VPt intermetallic (space group Pm-3m, #221) was studied in r²SCAN, where its mass density equals 13.50 g cm⁻³, its average nearest-neighbor distance equals 2.699 Å, its unit-cell parameter a equals 3.117 Å and its ⟨d⟩ from the V site to its 8 NNs equals 2.699 Å.
uranium rhodium silicide (URh2Si2) (space group Fmmm, #69) was studied in TM, where its magnetic moment per atom equals 0.00 μ_B/atom.
TiMo2Pt2Al4 intermetallic (space group C222, #21) (at 4 GPa) was studied in HSE12s+SOC, where its electronic DOS in a window of about ±0.2 eV centered on the Fermi energy equals 0.637 states/eV per atom.
gallium cobalt fluoride (GaCoF6) (space group R-3, #148) (at 2.5 GPa) was studied in PBEsol+DMFT, where its largest paramagnetic-state d-shell local moment at long times equals 3.816 Bohr magnetons and its maximum instantaneous local moment of a d shell equals 3.837 Bohr magnetons.
vanadium tin platinum selenide (VSn2PtSe8) (space group P3m1, #156) was studied in r2SCAN+rVV10, where its formation enthalpy equals -0.51 eV atom⁻¹.
Within r²SCAN, Sc2CoNiZn2 intermetallic (space group Pmna, #53) is found to have a formation enthalpy of -0.34 eV atom⁻¹.
Within r²SCAN, SnPbK2GeTe4 (space group Cm, #8) is found to have a formation enthalpy of -0.63 eV atom⁻¹.
Within GLLB-SC, GeClBr (space group C2/m) is found to have a hole eff. mass (directional harmonic avg.) of 1.926 m₀.
Within PBEsol, scandium manganese silver carbide (Sc2MnAgC) (space group P4/mmm, #123) (remark: not the ground state) is found to have an electronic DOS in a window of about ±0.2 eV centered on the Fermi energy of 0.940 states/eV per atom, a spin polarisation in the vicinity of the Fermi level of -48.30 %, a largest atomic spin magnetic moment of 1.578 Bohr magnetons, an orbital moment of the most magnetic element of 0.022 Bohr magnetons, an arithmetic mean of the Voigt and Reuss shear moduli of 66.28 GPa and a Young's modulus (Voigt–Reuss–Hill average) of 163.4 GPa.
RuAsS (space group P21) was studied in PET-OMat-S (machine-learned potential), where its K0 equals 144 GPa.
Within HSE06+D3, Bi2Sb2STe5 (space group R3m) (-1% uniaxial strain along [11-20]) is found to have a calculated bandgap energy of 0.77 eV.
B5PBi2Sb2 (space group I-4m2, #119) was studied in PET-OMAD-S (machine-learned potential), where its mean atomic volume equals 17.3 Å³ per atom.
MgMnPd6 intermetallic (space group I4mm, #107) was studied in r²SCAN, where its unit-cell parameter a equals 3.921 Å, its cell length c equals 15.70 Å, its mass density equals 9.878 g cm⁻³ and its average nearest-neighbor distance equals 2.754 Å.
Bi2O2S (space group Pnnm, #58) (at 3 GPa) was studied in r²SCAN (remark: doubtful: the cell's symmetry or starting geometry may have kept it from a lower structure), where its mean atomic volume equals 17.2 Å³ per atom.
Within PBEsol, SrY3Mg4 intermetallic (space group P4/mmm, #123) is found to have an elastic stiffness c33 of 47.25 GPa, an elastic stiffness c44 of 31.73 GPa, a Poisson's ratio (Hill) of 0.280, a longitudinal sound velocity vl (polycrystalline) of 4.287 km s⁻¹, a S-wave velocity of the polycrystalline material of 2.371 km s⁻¹ and an elastic Debye temperature θD of 258.0 K.
Sn2H2Cl4 (space group P21/c) (at 1.5 GPa) was studied in DD-RSH-CAM, where its calculated min. direct gap equals 5.425 eV.
Within r²SCAN, K2Sn4SeS7 (space group P1) is found to have a mean atomic volume of 30.3 Å³ per atom.
Within PBEsol+U, K2BaMnV2O8 (space group P-3m1) (+2% biaxial strain in the (11-20) plane, other dimensions held) is found to have a largest atomic spin magnetic moment of 4.607 Bohr magnetons.
Within PBEsol, ordered Hf0.2Ti0.8C (space group R-3m, #166) is found to have an electronic DOS in a window of about ±0.2 eV centered on the Fermi energy of 0.151 states/eV per atom.
HfRhSn intermetallic (space group Pnma, #62) was studied in PET-OMAD-S (machine-learned potential), where its formation enthalpy equals -0.65 eV atom⁻¹.
ZnTiLa2As2O2 (space group P-4m2, #115) (+1.5% uniaxial strain along [100]) was studied in PBEsol, where its mean atomic volume equals 18.7 Å³ per atom.
Within HSE06, HfGeO4 (space group Cmmm, #65) (-3.6% biaxial strain in the (100) plane) is found to have a calculated min. direct gap of 3.557 eV, a median optical transition energy E_med of 12.62 eV, a total energy per atom referenced to zero strain of 54.23 meV atom⁻¹ and a half-trace of the in-plane stress tensor (compression negative) of -23.88 GPa.
calcium zinc silicide (CaZnSi) (space group P-6m2, #187) was studied in HSE06, where its mean atomic volume equals 21.8 Å³ per atom.
Zr4V5 intermetallic (space group I4/mmm, #139) was studied in PET-OMat-S (machine-learned potential), where its frequency of the lowest Γ-point optical mode (negative values denote imaginary frequencies) equals 49.99 cm^-1.
Within MACE-MPA-0 (machine-learned potential), nickel copper indium antimonide (Ni5Cu4In2Sb) (space group P3m1, #156) (remark: without LO-TO splitting) is found to have a highest Γ-point phonon frequency of 209 cm^-1.
Ir2CuAl4 (space group R-3m) was studied in LAK (remark: doubtful: it includes the strain energy of another functional's geometry), where its formation enthalpy equals -0.80 eV atom⁻¹.
Within HSE06, TiCoCuAl intermetallic (space group F-43m, #216) is found to have an electronic DOS in a window of about ±0.2 eV centered on the Fermi energy of 0.692 states/eV per atom, an average Fermi velocity of 3.316 10⁵ m/s, an arithmetic mean of the Voigt and Reuss shear moduli of 62.85 GPa, a Young's modulus (Voigt–Reuss–Hill average) of 168.1 GPa, an elastic stiffness c11 of 213.9 GPa and an elastic stiffness c12 of 151.7 GPa.
Within SOGGA, C3I3Sb3 (space group R-3c, #167) (at 3 GPa) is found to have a hole eff. mass (directional harmonic avg.) of 0.702 m₀.
Within PBEsol, Ta2Mn3Al intermetallic (space group Cmmm, #65) is found to have an electronic DOS in a window of about ±0.2 eV centered on the Fermi energy of 0.743 states/eV per atom, a spin polarisation in the vicinity of the Fermi level of -72.59 % and a largest atomic spin magnetic moment of 0.766 Bohr magnetons.
InZnPTe (space group R3m, #160) was studied in PBEsol, where its hole eff. mass (directional harmonic avg.) equals 0.142 m₀.
Ru4Zr2NbGe2Si2 (space group Immm, #71) was studied in r2SCAN-L (remark: doubtful: it includes the strain energy of another functional's geometry), where its formation enthalpy equals -0.59 eV atom⁻¹.
HfZrSiO6 (space group I4mm) was studied in MACE-MPA-0 (machine-learned potential), where its mean atomic volume equals 10.1 Å³ per atom.